DFT results

| Crystal | Space group | Functional | Volume [Å³ per atom] |
|---|---|---|---|
| Mn5B2Si | I4/mcm | DFT-r2SCAN | 10.1 |